| Formula | Symmetry | Functional | Result | experiment |
|---|---|---|---|---|
| Cs3Tl3CdBr8 | R-3m | r2SCAN+rVV10 shifted to the HSE06 gap | long-wavelength index of refraction 1.83; high-frequency dielectric constant 3.34; refractive index n (λ = 589 nm) 1.88; double refraction at long wavelengths 0.001; birefringence Δn at 589 nm 0.003; Abbe coefficient 22 | - |
| Ca3Y3AgS8 | R-3m | r2SCAN shifted to the HSE06 gap | long-wavelength index of refraction 2.35; high-frequency dielectric constant 5.51; refractive index n (λ = 589 nm) 2.48; double refraction at long wavelengths 0.053; birefringence Δn at 589 nm 0.064; direct-transition absorption onset at α = 1 × 10⁴ cm⁻¹ 2.81 eV | - |
| BiGaSeO6 | P-31c | r2SCAN shifted to the HSE06 gap with spin–orbit coupling | long-wavelength index of refraction 2.20; high-frequency dielectric constant 4.85; refractive index n (λ = 589 nm) 2.31; double refraction at long wavelengths 0.048; birefringence Δn at 589 nm 0.060; Abbe coefficient 13 | - |
| Na3AsS4 | I-43m | r2SCAN shifted to the HSE06 gap | long-wavelength index of refraction 2.11; high-frequency dielectric constant 4.47; refractive index n (λ = 589 nm) 2.20; direct-transition absorption onset at α = 1 × 10⁴ cm⁻¹ 3.63 eV; computed absorption threshold measured from the band-gap energy 0.94 eV; direct-transition absorption onset at α = 10 × 10⁴ cm⁻¹ 4.10 eV | - |
| TiSnF6 | C2/m | r2SCAN shifted to the HSE06 gap | long-wavelength index of refraction 1.67; high-frequency dielectric constant 2.77; refractive index n (λ = 589 nm) 1.71; double refraction at long wavelengths 0.011; birefringence Δn at 589 nm 0.017; Abbe coefficient 20 | - |
| CuAuAl2Te4 | Pmn21 | r2SCAN+rVV10 shifted to the HSE06 gap | long-wavelength index of refraction 2.93; high-frequency dielectric constant 8.58; refractive index n (λ = 589 nm) 3.34; double refraction at long wavelengths 0.100; birefringence Δn at 589 nm 0.205; direct-transition absorption onset at α = 1 × 10⁴ cm⁻¹ 1.78 eV | - |
| CaRuO4F | C2/m | r2SCAN shifted to the HSE06 gap | long-wavelength index of refraction 1.95; high-frequency dielectric constant 3.82; refractive index n (λ = 589 nm) 2.07; double refraction at long wavelengths 0.129; birefringence Δn at 589 nm 0.248; direct-transition absorption onset at α = 1 × 10⁴ cm⁻¹ 1.65 eV | - |
| calcite-type VBO3 | R-3c | r2SCAN+U shifted to the HSE06 gap | long-wavelength index of refraction 1.99; high-frequency dielectric constant 3.95; refractive index n (λ = 589 nm) 2.05; double refraction at long wavelengths 0.054; birefringence Δn at 589 nm 0.053; Abbe coefficient 18 | - |
| Na4Zr2TiO4(CO3)4 | C2/c | r2SCAN shifted to the HSE06 gap | long-wavelength index of refraction 1.78; high-frequency dielectric constant 3.18; refractive index n (λ = 589 nm) 1.81; double refraction at long wavelengths 0.098; birefringence Δn at 589 nm 0.102; Abbe coefficient 38 | - |
| PbO2 | I41/amd | r2SCAN shifted to the HSE06 gap | long-wavelength index of refraction 2.39; high-frequency dielectric constant 5.72; refractive index n (λ = 589 nm) 2.76; double refraction at long wavelengths 0.045; birefringence Δn at 589 nm 0.410; direct-transition absorption onset at α = 1 × 10⁴ cm⁻¹ 1.60 eV | PbO2 (plattnerite, P42/mnm): refractive index = 2.3 (at 671 nm, nearly opaque, no birefringence seen), size of the birefringence = 0.005 (at 589 nm); PbO2 (rutile type, P42/mnm): electronic permittivity = 6.76 (from n squared) |
| CaBiGaO4 | Cmcm | r2SCAN shifted to the HSE06 gap | long-wavelength index of refraction 2.11; high-frequency dielectric constant 4.44; refractive index n (λ = 589 nm) 2.20; double refraction at long wavelengths 0.123; birefringence Δn at 589 nm 0.139; Abbe coefficient 15 | - |
| CuMoF6 | I4/mmm | r2SCAN+U shifted to the HSE06 gap | long-wavelength index of refraction 1.55; high-frequency dielectric constant 2.40; refractive index n (λ = 589 nm) 1.61; double refraction at long wavelengths 0.067; birefringence Δn at 589 nm 0.120; direct-transition absorption onset at α = 1 × 10⁴ cm⁻¹ 2.40 eV | - |